Calculated properties

According to HSE06, FrVBr3 (P63/mmc) has a calculated least direct gap of 4.17 eV and a calculated band gap with spin-orbit coupling of 4.07 eV.